First-principles data

When Ge7Si25 [P1, triclinic] is calculated with r²SCAN, the effective mass of the hole polaron is 0.24 m_0. We ran r2SCAN shifted to the HSE06 gap on RuO(SO4) [C2/c, monoclinic] and found that its index of refraction n for 589 nm light is 3.62. We ran r²SCAN on La2Au2Sn [Immm] and found that its magnitude of C_Q(Au) is 293 MHz and its highest ν_NQR(Au) is 147 MHz. When interstitial H in ZrTiO4 [P2/c] is calculated with DD-RSH-CAM, the (+1/0) charge transition level below the CBM is 1.25 eV and the (0/−1) charge transition level below the CBM is 0.54 eV. When PdAu2Sn2Sb2 [C2/m, monoclinic] is calculated with r²SCAN, the magnitude of C_Q(Au) is 103 MHz and the highest ν_NQR(Au) is 51.4 MHz. When a MoN/GaAs (110) stack is calculated with r²SCAN, the interfacial energy σ is 1.24 J/m². When gold-197 Mössbauer spectra of Pt2AgAu [C2/m, monoclinic] is calculated with r²SCAN, the QS(Au) is 0.80 mm/s, the Au-site V_zz is 7.22 ×10²¹ V/m² and the (V_xx − V_yy)/V_zz at the Au site is 0.51. We ran r²SCAN on Y5RuAu2 [Pbam, orthorhombic] and found that its Au-site V_zz is -24.9 ×10²¹ V/m² and its (V_xx − V_yy)/V_zz at the Au site is 0.45.